First-principles data

| Compound | Space group | Case | Method | Remark | Result |
|---|---|---|---|---|---|
| beta-Si$_{3}$N$_{4}$ | - | $\mathrm{Ag_{i}}$, charge 0, spin 1/2, about C3h symmetry, nucleus: N with 3 Si at 1.74 to 1.75 Å, 2.86 Å from the atom with the most spin, mean of 6 alike | r2SCAN on HSE06 geometries | - | ¹⁴N quadrupole coupling constant e²qQ/h -2.27 MHz; integrated spin magnetization in the atom's Voronoi volume 0.034 electrons |
| single Ca interstitial in borosilicate glass containing four B per 15 Si atoms | - | ensemble mean over amorphous models, lowest-energy site in each | HSE06 on r2SCAN geometries | not checked against measurements; the glass is a bond-switching model | E(2+/0) - E$_{VBM}$ 4.45 eV |
| CuAu-type InGaAs$_{2}$ | - | $\mathrm{Be_{Ga}}$–$\mathrm{Si_{In}}$ center, In and Ga in alternate (001) planes (the real alloy is mostly random), charge 0, C1 symmetry, local vibrational mode: the 3rd highest of 6, shared by the defect's Be and Si | PBEsol at r2SCAN's lattice | - | harmonic mode frequency ω (64-site supercell, Brillouin zone sampled at one point) 384 cm⁻¹ |
| adsorbate-free Cu(111) | - | reaction BH3 → BH2* + H* (dissociative adsorption), 0.88 nm² surface cell | r2SCAN+rVV10 | - | TS bond length of the B–H bond that is cleaved 1.94 angstrom; lower bound on ν$_{imag}$ at the transition state 638 cm⁻¹ |
| gaseous SiMe2(NC4H8) | - | name: dimethyl(pyrrolidino)silicon | binary-encounter-Bethe (BEB) theory on G0W0 levels//ωB97X-D3(BJ) | not checked against measurements | rate coefficient for ionization by electron impact (Maxwell–Boltzmann distribution, k_BT_e = 2 eV) 1.1e-15 m³/s; rate coefficient for ionization by electron impact (Maxwell–Boltzmann distribution, k_BT_e = 3 eV) 6.6e-15 m³/s; rate coefficient for ionization by electron impact (Maxwell–Boltzmann distribution, k_BT_e = 5 eV) 3.6e-14 m³/s; rate coefficient for ionization by electron impact (Maxwell–Boltzmann distribution, k_BT_e = 10 eV) 1.8e-13 m³/s |
| amorphous phase of GeS$_{2}$ | - | one Xe atom, lowest-energy interstitial site of one cell, centre 2.87 Å from the nearest pristine host atom, shortest contact with the host Xe···S 3.55 Å | r2SCAN+rVV10 | not checked against measurements; a learned potential made the glass | E(host + dissolved gas) − E(host) − E(free gas) -0.01 eV; ZPE correction to E$_{sol}$ 0.01 eV |
| diamond (C) | - | $\mathrm{Sn_{C}}$–$\mathrm{V_{C}}$ center, defect charge -1, spin quantum number 1/2, local symmetry approx. C2h | PBEsol on HSE06 geometries | not a gapped ground state in this method | total spin population on the C atoms 0.98 electrons; total spin population on the Sn atoms 0.02 electrons |
| hexafluoroacetylacetone (enol) adsorbed on Si(111), with one CH3 on each top Si atom | - | non-dissociative adsorption, θ = 0.87 nm⁻² | RPBE-D3//r2SCAN+rVV10 | not checked against measurements | ΔE$_{ads}$ (negative means binding) -0.34 eV |
| reaction HCl + Al(OH)₂(OAlCl₂(H₂O))(H₂O) → AlCl₃(H₂O) + Al(OH)₃(H₂O) in water | - | pure water as a continuum only, non-dissociated solutes at 1 mol/L | PBE0-D3(BJ)/SMD//B3LYP-D4 | checked against only a few measurements | reaction Gibbs energy Δ$_{r}$G at 25 °C 14.0 kJ mol⁻¹ |
| an O vacancy near the interface of amorphous ZrO2 on amorphous SiO2 | - | 0.6 Å into the amorphous ZrO2 from interface 2, at a site bonded to 1 Si + 2 Zr | HISS | one site in one model; a nearby site is lower; a lower state of another sort isn't counted; includes a wider rearrangement of the stack; not converged with the cell's size; the same calculation in HSE06 missed its lab check | effective electron correlation energy, U_eff, of the defect in charge state 0 2.23 eV |
| wurtzite AlN | P63mc | vanadium (V, which isn't a vacancy) on Al's site, net spin 2 μB at charge 0 and 3 μB at charge -1 | HSE | such energies were too low in their lab check | vertical emission energy for radiative capture of an electron by the defect in charge state 0 0.16 eV; vertical absorption energy for exciting an electron from the defect at charge -1 to the conduction band 1.72 eV; vertical emission energy for radiative hole capture at charge state -1 3.88 eV; Franck-Condon photoionization energy for hole release from charge 0 5.43 eV |
| 4H-SiC | - | $\mathrm{Pd_{Si}}$, 4H polytype, Si(h) site, q = +2, no phonon-carrier scattering, defect concentration 1×10²⁰ cm⁻³, directionally averaged | PBEsol (partly with r2SCAN force constants) + T-matrix and Boltzmann transport | the same calculation in r2SCAN missed its lab check on dopants that give free carriers; the defect's scattering is probably a little low; from a small supercell, whose images affect the defect strongly | κ$_{L}$ (300 K, defect IFC perturbation only) 252 W/(m·K) |
| amorphous In-Zn oxide (In:Zn = 5:1) | - | In atom (bonded to 5 O at 2.08 to 2.42 Å), defect-free, quenched sample 3 | r²SCAN | such values missed their lab check, which had only other elements; a learned potential made the glass | ¹¹⁵In C_Q -132 MHz; asymmetry parameter η of the electric field gradient tensor 0.75 |
| Al8 As7 Sb1 | No. 216 | $\mathrm{O_{i}}$, chemically ordered alloy | DD-RSH-CAM | a lower state may be missing; a further charge may be stable; this method missed its lab check | lowest charge state that is stable -2 e |
| gaseous Hf(OMe) | - | name: methoxohafnium | binary-encounter-Bethe (BEB) theory on G0W0 levels//ωB97X-D3(BJ) | not checked against measurements | rate coefficient for ionization by electron impact (Maxwell–Boltzmann distribution, k_BT_e = 2 eV) 2.9e-15 m³/s; rate coefficient for ionization by electron impact (Maxwell–Boltzmann distribution, k_BT_e = 3 eV) 1.1e-14 m³/s; rate coefficient for ionization by electron impact (Maxwell–Boltzmann distribution, k_BT_e = 5 eV) 4e-14 m³/s; rate coefficient for ionization by electron impact (Maxwell–Boltzmann distribution, k_BT_e = 10 eV) 1.3e-13 m³/s |
| gas-phase protonolysis TS for NbF$_{5}$ + CH$_{3}$SH → Nb(CH$_{3}$S)F$_{4}$ + HF | - | singlet-state reaction | ωB97X-D3(BJ) | - | H-F distance (forming bond) 1.15 angstrom; MBO of the forming H–F bond 0.46 |
| Ge–H cleavage of GeH$_{2}$(GeH$_{3}$)-H by NH$_{2}$O⁻ (germanium cluster model, aqueous) | - | 3 additional explicit water molecules, 1 M etchant, associative pathway, not the lowest path found | LC-ωPBE-D3(BJ)/SMD//B3LYP-D4 | this method missed its lab check; ωB97M-V's barriers for Ge and SiGe are far above those from measured etch rates | Gibbs free energy barrier at 25 °C (largest rise from the reactants or any preceding minimum) 128.5 kJ mol⁻¹ |
| clean (111) surface of palladium | - | surface Pd atom (bonded to 9 Pd, and to C of the adsorbate; 0.1 Å above the adsorbate-free surface's top heavy atom) beside the adsorbed product of the step ZnEt2 → ZnEt* + Et*, adsorbed at a surface density of 0.95 × 10¹⁴ per cm² | RPBE ΔSCF on r2SCAN+rVV10 geometries | its lab check passed, but had no case like this; the product may have lower forms | E$_{B}$(Pd 3d5/2) (E$_{F}$ = 0, calibrated to one experimental line) 335.88 eV; E$_{B}$(Pd 3d5/2) − E$_{B}$(substrate Pd 3d5/2) 0.79 eV |
| gas-phase protolysis TaH3Cp2 + HI → TaH3CpI + CpH | - | - | PW6B95-D3(BJ)//ωB97X-D3(BJ) | the same calculation in ωB97M-V missed its lab check on transition metals' reaction enthalpies | heat of reaction ΔH at 298 K 86.9 kJ mol⁻¹ |
| Zn$_{2}$SnO$_{4}$ (P$_{4122}$) with W at 1.5×10²¹ cm⁻³ on 6.25% of Zn sites | - | neutral impurity under periodic boundary conditions, site surrounded by 6 O, site-symmetry group 2, cell held at the undoped r2SCAN lattice, without spin-orbit coupling | LAK on r2SCAN geometries | the same calculation in HSE06 missed its lab check | theoretical shift in bandgap energy from the undoped to the doped crystal (host-like band edges) 0.023 eV |
| gaseous AsO2(OH) | - | name: hydroxodioxoarsenic | binary-encounter-Bethe (BEB) theory on G0W0 levels//ωB97X-D3(BJ) | not checked against measurements | total electron-impact ionization cross section at 200 eV 6.72 Å²; total electron-impact ionization cross section at 500 eV 4.17 Å²; total electron-impact ionization cross section at 1000 eV 2.58 Å² |
| uncoated NiAl(110) substrate | - | ordered monolayer of the phosphonic acid C6H2F5O3P (R-PO(OH)2 → RPO3H* + ½ H2, R = pentafluorophenyl), areal density 2.89 nm⁻², 1-molecule supercell | rev-vdW-DF2 | this kind of calculation missed its lab check; such changes were mostly too negative | overlayer-induced change in work function ΔW -0.40 eV |
| o-Hf$_{0.5}$Zr$_{0.5}$O$_{2}$(100) on a-SiO$_{2}$ | - | Zr atom (bonded to 1 H at 1.90 Å and 6 O at 2.16 to 2.30 Å; bonded to the added H; 1.3 Å into the orthorhombic Hf0.5Zr0.5O2 from the interface) at an O vacancy with added 2 H (charge -2; 0.1 Å into the amorphous SiO2 from the interface) in a stack | PBEsol ΔSCF on HSE06 geometries | atoms' shifts narrowly missed their lab check; one small model of the interface; the alloy is an ordered stand-in | Zr 3d CLS referenced to the mean line inside the orthorhombic Hf$_{0.5}$Zr$_{0.5}$O$_{2}$ without the defect -1.72 eV; ground-state part of the Zr 3d core-level binding-energy shift vs. the average line in pristine orthorhombic Hf$_{0.5}$Zr$_{0.5}$O$_{2}$ -1.40 eV; final-state binding-energy shift ΔE$_{final}$ of Zr 3d w.r.t. the interior average of defect-free o-phase Hf$_{0.5}$Zr$_{0.5}$O$_{2}$ -0.32 eV |
| amorphous In-Zn mixed oxide with a molar In-to-Zn ratio of 1:5 | - | In atom (bonded to 5 O; 2.59 Å from the defect) at two interstitial H from a split H2 (charge 0; as one H on metal and a hydroxyl; the metals nearest to either H are Zn at 1.6 Å, Zn at 2.4 Å, Zn at 2.5 Å, In at 2.6 Å and In at 2.7 Å) | HSE06 on r2SCAN geometries | such values missed their lab check, which had only other elements; a learned potential made the glass; includes a lasting rearrangement of the glass | ¹¹⁵In C_Q 270 MHz |
| gas-phase abstraction reaction of Br atoms with SiH$_{2}$Cl$_{2}$ to give SiHCl$_{2}$ and HBr | - | - | CCSD(T)//ωB97X-D3(BJ) | - | heat of reaction ΔH at 298 K 20.9 kJ mol⁻¹ |
| gas-phase dissociation CoCp(PMe3)⁺ → Co(PMe3) + Cp⁺ | - | - | ωB97M-V//ωB97X-D3(BJ) | not checked against measurements; a ground state's spin is unsure; spin-contaminated | dissociation energy at 0 K 6.45 eV |
| Si (Fd-3m) with V on 0.781% of the Si sites (3.9×10²⁰ cm⁻³) | - | periodic array of neutral dopants, at the undoped r2SCAN lattice, no spin-orbit coupling | LAK on r2SCAN geometries | not checked against measurements; its carriers are neither clearly free nor bound; the valence band edge is ill-defined | mean energy of the minority-spin V d level in the valence band (above the valence band edge) -0.14 eV; bottom of the minority-spin V d level in the valence band (above the valence band edge) -0.52 eV; top of the minority-spin V d level in the valence band (above the valence band edge) -0.07 eV; filling of the minority-spin V d level in the valence band 78 %; share on V of the minority-spin V d level in the valence band 27 % |
| cubic Y$_{2}$O$_{3}$ | No. 206 | $\mathrm{F_{O}}$–$\mathrm{Si_{Y}}$ center, charge 0, C1 symmetry, atom: the defect's Si, with 3 O and 3 Y as neighbours | r²SCAN | - | ω$_{E}$ (stiffest axis, all other atoms clamped) 545 cm⁻¹; Einstein-oscillator wavenumber ν̃_E for one atom vibrating along its second-stiffest axis in an otherwise rigid lattice 524 cm⁻¹; Einstein wavenumber along the softest principal axis (all other atoms fixed) 462 cm⁻¹ |
| isolated W_ad on Ir(111) (biaxial tension, ε = 3%) | - | - | transition-state theory on RPBE with r2SCAN+rVV10's prefactor | not checked against measurements | site-to-site jump frequency per path along the easiest direction at 25 °C 14 s⁻¹; site-to-site jump frequency per path along the easiest direction at 100 °C 2600 s⁻¹; site-to-site jump frequency per path along the easiest direction at 250 °C 1e+06 s⁻¹; site-to-site jump frequency per path along the easiest direction at 400 °C 2.8e+07 s⁻¹ |
| substitutional nitrogen (N_O) with additional hydrogen near the a-SiO$_{2}$/a-InGaZnO$_{4}$ heterointerface | - | 1.3 Å into the a-InGaZnO$_{4}$ from interface 1 | TASK | one site in one model; a metastable level in HSE06; the glass itself may hold the carrier; the passivant doesn't stay bonded at the defect; its depth differs with its charge; the same calculation in HSE06 missed its lab check | defect level (+2/+1) above E$_{V}$ of a-InGaZnO$_{4}$ 0.05 eV; defect level (+1/0) above E$_{V}$ of a-InGaZnO$_{4}$ 0.51 eV |
| sapphire (Al$_{2}$O$_{3}$) | - | $\mathrm{C_{O}}$–$\mathrm{Ge_{Al}}$ center, charge 0, spin 1/2, about C1 symmetry, nucleus: Al with 5 O at 1.85 to 2.03 Å and 1 C at 2.00 Å, 2.0 Å from the atom with the most spin | DD-PBE0 on HSE06 geometries | - | e²qQ/h of ²⁷Al -10.8 MHz; integrated spin magnetization in the atom's Voronoi volume 0.022 electrons |
| rutile TiO$_{2}$, clean (110) surface | - | ordered monolayer of the carboxylic acid C9H18O2 (R-COOH → RCOO* + H*, R = octyl, H* on a surface anion), areal density 3.49 nm⁻², 2-molecule supercell | optB88-vdW on rev-vdW-DF2 geometries | not checked against measurements; sensitive to the slab's thickness | energy change per molecule on reaction of the gas with the uncoated surface (negative if energy is released) -2.56 eV |